DFT results

Formula	Symmetry	Case	experiment	Method	Remark	Result
Ge2P2Te	P-3m1, no. 164	-	-	DFT-LDA	doubtful: it includes the strain energy of another functional's geometry	formation energy from the elements 0.11 eV per atom
lithium zirconium nitride	P-3m1, no. 164	-	-	revPBE	doubtful: it includes the strain energy of another functional's geometry	formation energy from the elements -1.03 eV per atom
HfZrN2	I41/amd	(001) surface, 9.0 Å film	-	DFT (PBEsol)	-	vacuum work function 2.24 eV
CsGaS2-mC16	-	(001)-oriented surface, 8.3 Å film	-	DFT (PBE)	-	theoretical electronic band gap 2.58 eV
ordered ZnSe0.5Te0.5	R3m, no. 160	arsenic substitutional on selenium (As_{Se}), 1 in 7	-	DFT (PBEsol)	-	energy of substitution 1.60 eV
Cs2O	R-3m	(11-20) surface, 4.3 Å film	-	HSE06@PBE	-	E_vac − E_VBM 3.15 eV
Mg5ZnO6	C2/m, no. 12	nitrogen substitutional on oxygen (N_{O}) (next to 6 Mg), 1 in 12	-	DFT (PBE)	-	a-axis lattice constant 15.79 Å; b 3.018 Å; c-axis lattice parameter 5.227 Å; average nearest-neighbor distance at the 6-coordinate dopant site 2.155 Å; relative variation of the volume per atom 1.217 %
zirconium	Fm-3m, no. 225	-	Zr (α, hcp, P63/mmc): density = 6.5 g/cm³ (298 K)	DFT (PBEsol)	-	a-axis lattice constant 4.464 Å; theoretical density 6.811 g cm⁻³; average distance from each atom to its closest neighbor 3.157 Å; closest atom–atom distance 3.157 Å
MgScSe2I	I-4m2, no. 119	-	-	MACE-MPA-0 (machine-learned potential)	-	atomic volume 30.3 A^3/atom
ordered Ta1.5Nb0.5TiC3	Pm, no. 6	neutral vacant tantalum site (Va_{Ta}) (site 1 of 3), 24-atom cell, from the pure elements	-	vdW-DF-cx	doubtful: it includes the strain energy of another functional's geometry	defect formation energy 6.05 eV
GeBiSbTe4	R3m, no. 160	2D form, 2 layers	-	rev-vdW-DF2	-	average distance from each atom to its closest neighbor 3.024 Å; thickness between the outermost atoms 24.75 Å; mean interlayer distance 13.78 Å
ordered Ga0.5Al0.5Te	-	silicon substitutional on gallium (Si_{Ga}) in a sheet, under -0.8% of biaxial strain in its plane, 1 in 9	-	DFT (PBEsol)	doubtful	vacuum work function 3.77 eV
GaAl5P6	Cm	neutral Ga-on-Al antisite (site 1 of 5), 36-atom cell, from the pure elements	-	DFT-LDA	doubtful: it includes the strain energy of another functional's geometry	defect formation energy 0.47 eV
ordered Hf1.5Ti0.5CN	R3m, no. 160	-	-	PET-OMAD-S (machine-learned potential)	-	Voigt–Reuss–Hill shear modulus 171.9 GPa; isotropic Young's modulus in the Voigt–Reuss–Hill (VRH) scheme 417.4 GPa; elastic stiffness c11 463.5 GPa; elastic stiffness c12 121.5 GPa; elastic stiffness c13 146.5 GPa; elastic stiffness c33 435.1 GPa
GeSi2N4	Cc, no. 9	-	-	TPSS	-	theoretical max. energy gap near EF 3.319 eV; theoretical energy gap between occupied and unoccupied states 3.319 eV
γ-titanium monoaluminide	-	(110)-oriented surface, 8.0 Å film	-	DFT (PBE)	-	vacuum work function 4.04 eV
ordered Ge0.25Si0.75	P21/m, no. 11	neutral native silicon interstitial (Si_{i}), 32-atom cell	-	DFT (PBE)	-	theoretical energy gap between occupied and unoccupied states 0.000 eV
MoNi	-	(110) slab, about 11 Å thick ({100} on the underlying cubic axes)	-	revPBE	-	density of states within about 0.2 eV of the Fermi energy 1.014 states/eV per atom
BaSrBiCl	P4/mmm	-	-	DFT (PBEsol)	-	a-axis lattice constant 4.667 Å; c-axis lattice parameter 6.723 Å; theoretical density 5.323 g cm⁻³; average distance from each atom to its closest neighbor 3.300 Å; closest atom–atom distance 3.300 Å
Sb4Se3Te3	C2/m	(010) surface, 8.3 Å film	bulk Sb2Se1.5Te1.5 (alloy): optical gap = 0.09 eV (optical properties)	HSE06 hybrid DFT	-	theoretical electronic band gap 1.47 eV
BiSbSeTe2	C2/m, no. 12	-	-	BLYP+D3(BJ)	doubtful: the gap is so narrow that the bands may be inverted	hole effective mass (harmonic mean over directions) 0.113 m_0
CoNi3Si8	Cmmm, no. 65	manganese substitutional on nickel (Mn_{Ni}) (site 1 of 2), 1 in 6	-	DFT (PBEsol)	-	energy of substitution 0.31 eV
NiSi	Pmmn	neutral O interstitial, 32-atom cell, Si-rich	-	r2SCAN meta-GGA	-	defect formation energy 0.62 eV
MoP	P63/mmc	-	-	r2SCAN meta-GGA	-	density of states within about 0.2 eV of the Fermi energy 0.415 states/eV per atom; average vF 6.119 10⁵ m/s
Si	C2/m	(001) surface, 17.4 Å film, hydrogen-capped	-	r2SCAN meta-GGA	doubtful: it includes the strain energy of another functional's geometry	excess energy per unit surface area vs. the bulk and free H2 molecules -0.064 J m-2
Sn3Se2Te	Immm, no. 71	(100)-oriented surface, 6.5 Å film	-	DFT-LDA	doubtful: it includes the strain energy of another functional's geometry	surface energy per unit area 0.58 J m-2
RbPb2AsBr2	P-6m2, no. 187	(11-20)-oriented surface, 4.3 Å film	-	r2SCAN meta-GGA	-	theoretical electronic band gap 1.59 eV
Li3GaIn2O6	C2/m	-	-	DFT (PBEsol)	-	average distance from In to its 6 nearest neighbors 2.180 Å
B20 cobalt monosilicide	-	neutral vacant cobalt site (Va_{Co}), 32-atom cell, Si-rich	-	PET-MAD-S 1.6 (machine-learned potential)	-	defect formation energy 0.28 eV
In2Ga4P5As	Pm	-	-	PET-OMAD-S (machine-learned potential)	-	formation energy from the elements -0.30 eV per atom
TiMoS4	Pm, no. 6	-	-	PBE+D3(BJ)	-	atomic volume 17.3 A^3/atom
AlHfZrNbO8	I-4, no. 82	-	-	SevenNet-l3i5 (machine-learned potential)	-	elastic stiffness c11 352.6 GPa; elastic stiffness c12 184.7 GPa; elastic stiffness c13 113.0 GPa; elastic stiffness c33 299.9 GPa; elastic stiffness c44 -11.88 GPa; Γ-point frequency of the computational cell's topmost phonon branch 772.7 cm^-1